## o-hafnium dioxide (#29), Sc-F pair (ScHf–FO), charge -1, spin 1/2, on the O site with 3 Hf at a mean 2.10 Å, about C1 symmetry, nucleus: Hf with 7 O at 2.06 to 2.25 Å, 3.44 Å from the atom with the most spin
HSE06 results
remark: hardly checked against measurements for such a metal; this charge is never the stable one; the electron may be partly the host's own; the orbital term is left out, and may be large; the isotropic part lacks core polarization
principal ¹⁷⁷Hf hyperfine value (smallest in size): -5.73 MHz
principal ¹⁷⁷Hf hyperfine value (middle in size): -10.8 MHz
principal ¹⁷⁷Hf hyperfine value (largest in size): -11.7 MHz